DFT results

## Mg3PdAg2 [No. 164]
DFT (r2SCAN) results
ρλ product along the least favorable axis: 9.95 ×10⁻¹⁶ Ω m²

## BaIrGa3 [No. 74]
DFT (r2SCAN) results
ρλ product along the least favorable axis: 51.5 ×10⁻¹⁶ Ω m²

## Cu2Au2Sn [P4/mbm]
DFT (r2SCAN) results
ρλ product along the least favorable axis: 12.0 ×10⁻¹⁶ Ω m²

## Ti2NiZn [No. 99]
DFT (r2SCAN) results
ρλ product along the least favorable axis: 19.7 ×10⁻¹⁶ Ω m²

## SrZnSi [No. 194]
DFT (r2SCAN) results
ρλ product along the least favorable axis: 74.3 ×10⁻¹⁶ Ω m²

## Pd5Ag2Au4 [No. 2]
DFT (r2SCAN) results
ρλ product along the least favorable axis: 16.8 ×10⁻¹⁶ Ω m²

## Y2RhPd [No. 26]
DFT (r2SCAN) results
ρλ product along the least favorable axis: 22.1 ×10⁻¹⁶ Ω m²

## Hf2TiNi3PdAs4 [No. 6]
DFT (r2SCAN) results
ρλ product along the least favorable axis: 341 ×10⁻¹⁶ Ω m²